formula; space group; case; theory; remark; substitutional energy [eV]
ilmenite LiNbO3; -; Pb_Li, 1 of 8 replaced; MACE-MPA-0 (machine-learned potential); -; 2.74
Ga3AsSb2; Pm; Sn substituting for Ga (site 3 of 6), 1 in 12; MACE-MPA-0 (machine-learned potential); -; 0.53
monoclinic AgCd2CCl; Pm; Ni_Ag, 1 of 6 replaced; vdW-DF2; doubtful: it includes the strain energy of another functional's geometry; 0.07
Si2GeN4; P21/m; O substituting for N (site 4 of 4), 1 in 16; r2SCAN; doubtful: it includes the strain energy of another functional's geometry; -0.47
tetragonal Ba2HfZrO6; P4/mmm; P_O (next to 2 Zr), 1 of 18 replaced; SevenNet-0 (machine-learned potential); -; 6.69
rhombohedral BiSbSe2Te; R3m; I_Te, 1 of 7 replaced; PET-OMat-S+D3(BJ) (machine-learned potential); -; -0.57
MgCdZnO3; P3m1; Cu substituting for Mg, under -1% of biaxial strain in the (0001) plane, 1 in 4; PET-OMat-S (machine-learned potential); -; 4.74
orthorhombic HfSn3O8; C222; Sb_Sn (site 2 of 2), 1 of 12 replaced; rev-vdW-DF2; -; 1.79
In4Ga2PAs5; P3m1; Si substituting for As (site 2 of 5), 1 in 15; PBEsol; -; 1.33
w-BAs; -; Se_As, biaxial ε∥ = -2% on (0001), doping level 1/18; MACE-MPA-0 (machine-learned potential); -; 0.49
NiCuAl3; P-3m1; Au substituting for Cu, 1 in 6; SCAN; doubtful: it includes the strain energy of another functional's geometry; -0.66
C14 ZrAl2; P63/mmc; Cd_Al (site 1 of 2), 1 of 24 replaced; LDA; doubtful: it includes the strain energy of another functional's geometry; 0.78
cubic Mg2Si; Fm-3m; Ag_Mg, 1 of 32 replaced; PBEsol; -; 0.55
romarchite (SnO); -; Cu_Sn, 1 of 16 replaced; LDA; doubtful: it includes the strain energy of another functional's geometry; 2.07
rhombohedral perovskite LaAlO3; -; Hf_La, 1 of 8 replaced; PET-OMAD-S (machine-learned potential); -; 0.03
MoRe2Se4; P1; W substituting for Re (site 2 of 4), 1 in 8; r2SCAN; -; 0.23
xenotime-type LuAsO4; -; Ge_As, 1 of 8 replaced; PBEsol; doubtful; 1.33
TiO2; Cmmm; Bi substituting for Ti (site 2 of 2), under +3% of biaxial strain in the (110) plane, 1 in 8; PBEsol; doubtful: it includes the strain energy of another functional's geometry; 6.68
orthorhombic MoPt2Si3; Pmc21; Zn_Pt (5-fold site), 1 of 8 replaced; PET-MAD-S 1.6 (machine-learned potential); -; 1.83
2H-MoS2; -; I_S, biaxial ε∥ = +1% on (0001), doping level 1/16; PET-OMat-S+D3(BJ) (machine-learned potential); -; 1.26
demicheleite-(Br) (BiSBr); -; Hf_Bi, 1 of 8 replaced; PBEsol; doubtful: it includes the strain energy of another functional's geometry; -1.89
rhombohedral In4Al4P4Sb3As; R3m; Cd_In (next to 3 P and 1 Sb), 1 of 8 replaced; PBEsol+D3; doubtful: it includes the strain energy of another functional's geometry; 0.71
trigonal Ga3AlN3P; P3m1; Cd_Ga (site 3 of 3), 1 of 12 replaced; LDA; doubtful: it includes the strain energy of another functional's geometry; 1.24
rhombohedral Co4SiGe3; R3; Bi_Si, 1 of 4 replaced; r2SCAN+SOC; doubtful: it includes the strain energy of another functional's geometry; 3.66